DFT results

compound & space group & theory & calculated band gap [eV] \\
\hline
ordered Ba$_{0.5}$Ca$_{0.5}$S & R-3m, #166 & DFT (r2SCAN) & 2.49 \\
CuSi$_2$P$_3$ & Cmc2$_1$, #36 & HSE06+D3 & 1.45 \\